Simulation summary

Al6PtRh5 (C2/m, No. 12), substitutional Cd on the Al site (next to 6 Al, 2 Pt and 6 Rh), 1/18 substitution
functional: HSE
ΔE_sub: 2.07 eV

Nb5Te4 (I4/m, No. 87), substitutional Ir on the Nb site (7-fold site), 1/15 substitution
functional: r²SCAN
ΔE_sub: 0.99 eV

MgOY3 (C2/m, No. 12), substitutional B on the O site, 1/7 substitution
functional: GGA-PBEsol
ΔE_sub: 6.12 eV

K3HfTa2O9 (P-3m1), Sb substituting for Ta, 1 in 6
functional: PET-OMAD-S (machine-learned potential)
ΔE_sub: 5.60 eV

O8Ta2Zn3 (C2/c, No. 15), substitutional Ga on the Zn site (site 2 of 2), 1/6 substitution
functional: GGA-PBEsol
ΔE_sub: 1.02 eV

ScSe2Y (P4/mmm, No. 123), substitutional Te on the Se site (next to 2 Sc and 4 Y), 1/16 substitution
functional: MACE-MPA-0 (machine-learned potential)
ΔE_sub: 1.16 eV

Y2Cu4AlGe3 (P-4m2), Zn substituting for Al, 1 in 4
functional: MACE-MPA-0 (machine-learned potential)
ΔE_sub: 0.36 eV

Ca3MgSr (Pm-3m, No. 221), substitutional Zn on the Mg site, 1/6 substitution
functional: MS0
remark: doubtful: it includes the strain energy of another functional's geometry
ΔE_sub: 0.02 eV